Calculated properties

compound & symmetry & case & experimental value & functional & result \\
\hline
Sc$_2$Mg$_2$C & R-3m & - & - & r2SCAN meta-GGA & density 2.48 g/cm³; energy above competing phases 3 meV/atom; cohesive energy 4.18 eV/atom; states at Fermi level 0.44 per eV per atom \\
Nd2CuSnO6 & P21/m & - & - & r2SCAN meta-GGA & density 7.43 g/cm³; energy above competing phases 27 meV/atom \\
CaGe$_3$ & I4/mmm & - & - & r²SCAN+rVV10 & density 5.23 g/cm³; energy above competing phases 143 meV/atom; cohesive energy 3.89 eV/atom; states at Fermi level 0.37 per eV per atom \\
Na$_2$Ti$_6$O$_{13}$ & C2/m & - & - & r2SCAN meta-GGA & density 3.51 g/cm³; energy above competing phases -2 meV/atom; cohesive energy 6.36 eV/atom \\
Ac$_5$C$_2$Br$_9$ & P-1 & - & - & r2SCAN meta-GGA & density 6.30 g/cm³; energy above competing phases -22 meV/atom; cohesive energy 4.72 eV/atom \\
Ti$_5$Si$_3$ & I4/mcm & - & Ti5Si3 (hexagonal, P63/mcm): density 4.32 g/cm³ (X-ray density) & DFT (PBEsol) & density 4.53 g/cm³; energy above competing phases 23 meV/atom; states at Fermi level 0.65 per eV per atom \\
Mg$_5$Pt$_3$ & P6$_3$/mcm & - & - & r2SCAN meta-GGA & density 8.34 g/cm³; energy above competing phases 56 meV/atom; cohesive energy 3.93 eV/atom; states at Fermi level 0.32 per eV per atom \\
RhSn$_2$ & Fm-3m & - & RhSn2 (CoGe2 type): density 9.39 g/cm³ (low-temperature form) & r2SCAN meta-GGA & density 8.82 g/cm³; energy above competing phases -37 meV/atom; cohesive energy 4.36 eV/atom; states at Fermi level 0.38 per eV per atom \\
ScTa$_{63}$N$_{64}$ & Fm-3m & - & - & r2SCAN meta-GGA & density 14.96 g/cm³; energy above competing phases 367 meV/atom; cohesive energy 7.35 eV/atom; states at Fermi level 0.34 per eV per atom \\
Y$_4$InTe$_3$ & Pm-3m & - & - & r²SCAN+rVV10 & density 6.08 g/cm³; energy above competing phases 17 meV/atom; cohesive energy 4.79 eV/atom; states at Fermi level 0.36 per eV per atom \\
BaIn2Te4 & Cccm & - & - & r2SCAN meta-GGA & density 5.33 g/cm³; energy above competing phases -54 meV/atom; cohesive energy 3.26 eV/atom \\
In4GeSe4 & Pa-3 & - & - & r²SCAN+rVV10 & density 5.68 g/cm³; energy above competing phases 6 meV/atom; cohesive energy 3.40 eV/atom \\
LaVN$_3$ & P1 & - & - & r2SCAN meta-GGA & density 5.98 g/cm³; energy above competing phases 52 meV/atom; cohesive energy 5.85 eV/atom \\
YPt$_4$In$_4$ & P6$_3$/mmc & - & - & r2SCAN meta-GGA & density 12.17 g/cm³; energy above competing phases -6 meV/atom; cohesive energy 4.86 eV/atom; states at Fermi level 0.37 per eV per atom \\
Sc$_2$Ni$_{15}$Cu$_2$ & R-3m & - & - & r2SCAN meta-GGA & density 8.09 g/cm³; energy above competing phases 38 meV/atom; cohesive energy 4.64 eV/atom; states at Fermi level 1.02 per eV per atom \\
ZrRu3B & Pm-3m & - & - & r2SCAN meta-GGA & density 9.74 g/cm³; energy above competing phases 8 meV/atom; cohesive energy 6.65 eV/atom; states at Fermi level 0.42 per eV per atom \\
MgCuGa & Amm2 & - & - & r2SCAN meta-GGA & density 5.64 g/cm³; energy above competing phases 47 meV/atom; cohesive energy 2.99 eV/atom; states at Fermi level 0.26 per eV per atom \\
alpha-TiO & C2/m & - & density 4.93 g/cm³ (α, monoclinic, theoretical density); TiO (phase not stated): cohesive energy 1238.8 kJ/mol (enthalpy of atomisation at 298.15 K) & r2SCAN meta-GGA & density 4.95 g/cm³; cohesive energy 6.51 eV/atom; states at Fermi level 0.118 per eV per atom \\
Ta$_{18}$GaGe$_{11}$ & C2 & NM calculation & - & r2SCAN meta-GGA & density 13.88 g/cm³; cohesive energy 6.63 eV/atom; states at Fermi level 0.542 per eV per atom \\
HfAs2 & P4/nmm & - & - & r2SCAN meta-GGA & density 9.63 g/cm³; energy above competing phases 21 meV/atom; cohesive energy 4.85 eV/atom; states at Fermi level 0.34 per eV per atom \\
MgPd8Zn2 & C2/m & - & - & r2SCAN meta-GGA & density 10.32 g/cm³; energy above competing phases 18 meV/atom; cohesive energy 3.83 eV/atom; states at Fermi level 0.45 per eV per atom \\
P$_2$Te$_3$ & R-3m & - & - & HSE06+D3 & density 6.22 g/cm³; energy above competing phases 178 meV/atom \\
Co2MnGe & P4/mmm & - & - & r2SCAN meta-GGA & density 8.79 g/cm³; energy above competing phases 72 meV/atom; cohesive energy 4.34 eV/atom; states at Fermi level 0.32 per eV per atom \\
In$_5$Sn & Cmmm & - & - & r2SCAN meta-GGA & density 7.21 g/cm³; cohesive energy 2.51 eV/atom; states at Fermi level 0.42 per eV per atom \\
CdAl$_2$GeN$_4$ & Pmn2$_1$ & - & - & r2SCAN meta-GGA & density 5.23 g/cm³; energy above competing phases 24 meV/atom; cohesive energy 4.75 eV/atom \\
Ca$_3$Cu$_2$Pb$_2$As$_4$ & P-3m1 & - & - & r2SCAN meta-GGA & density 5.96 g/cm³; energy above competing phases -1 meV/atom; cohesive energy 3.65 eV/atom; states at Fermi level 0.04 per eV per atom \\
Ag$_3$AsSe$_4$ & Pmn2$_1$ & - & - & r²SCAN+rVV10 & density 6.03 g/cm³; energy above competing phases 39 meV/atom; cohesive energy 3.01 eV/atom \\
CaLaMgWO$_6$ & Pc & - & - & r²SCAN+U & density 6.58 g/cm³; energy above competing phases 22 meV/atom \\
ordered AgInSe$_{0.5}$S$_{1.5}$ & C2 & - & - & r2SCAN meta-GGA & density 5.07 g/cm³; energy above competing phases 2 meV/atom; cohesive energy 3.30 eV/atom \\
BiCr$_8$Mo$_7$F$_{48}$ & R-3 & - & - & r²SCAN+U & density 4.38 g/cm³; energy above competing phases 8 meV/atom \\
Mg$_2$GaPN$_4$ & Pmn2$_1$ & - & - & r2SCAN meta-GGA & density 3.89 g/cm³; energy above competing phases 34 meV/atom; cohesive energy 4.57 eV/atom \\
GaCrO$_3$ & C2/c & - & - & r2SCAN meta-GGA & density 5.36 g/cm³; energy above competing phases 9 meV/atom; cohesive energy 5.22 eV/atom \\